Calculated properties

r2SCAN+rVV10 gives Br6 Cd1 Na2 Sn1 [R3] an E(VB) − E(VB−1) of 1.15 eV.

r2SCAN predicts that α-quartz BeF2 [P3121] has an E(VB) − E(VB−1) of 0.00 eV.

r2SCAN+rVV10 gives Br3 N1 P2 Sr6 [C2/m] an E(VB) − E(VB−1) of 0.07 eV.

r2SCAN+rVV10 gives Hg3 Rb2 S8 Sn2 [P2₁/c] an E(VB) − E(VB−1) of 0.00 eV.

r2SCAN gives Ho1 O7 Si2 Tb1 [C2] an E(VB) − E(VB−1) of 0.08 eV.

r2SCAN+rVV10 gives Cu1 K5 Sb2 [R-3m] an E(VB) − E(VB−1) of 0.00 eV.

r2SCAN gives Ba2BiSbO6 [C2/m] an E(VB) − E(VB−1) of 1.10 eV.

r2SCAN+rVV10 gives Swarts reagent (SbF₃) [Pnma] an E(VB) − E(VB−1) of 0.00 eV.

r2SCAN predicts that tetragonal strontium hafnium oxide [I4/mcm] has an E(VB) − E(VB−1) of 0.00 eV.

r2SCAN predicts that F7 In1 Mg1 Na2 [Pnma] has an E(VB) − E(VB−1) of 0.00 eV.

r2SCAN gives lanthanum oxyselenide (La₂O₂Se) [P6₃/mmc] an E(VB) − E(VB−1) of 0.00 eV.

r2SCAN+rVV10 predicts that K2Ba2O3 [C2/m] has an E(VB) − E(VB−1) of 0.00 eV.

r2SCAN+rVV10 gives Po1 Rb1 [Pbam] an E(VB) − E(VB−1) of 0.38 eV.

r2SCAN predicts that F5 Lu1 Pb1 [C2/c] has an E(VB) − E(VB−1) of 0.01 eV.

r2SCAN predicts that fluoro-tremolite Ca₂Mg₅Si₈O₂₂F₂ has an E(VB) − E(VB−1) of 0.05 eV.

r2SCAN+rVV10 predicts that C4H4Li2O6 [Cc] has an E(VB) − E(VB−1) of 0.00 eV.